1. amorphous InGaZnO4 (cooled at 3 K/ps), Ga atom (bonded to 5 O; 2.94 Å from the defect) at an O vacancy holding one H (charge +1; as H on metal; the missing O was bonded to 3 In; nearest metals In at 1.9 Å, In at 2.2 Å, In at 2.3 Å, Ga at 2.9 Å and Ga at 3.5 Å): HSE06 on r²SCAN geometries (remark: such values missed their lab check; a learned potential made the glass) ⁷¹Ga NMR quadrupolar coupling parameter C_Q -9.5 MHz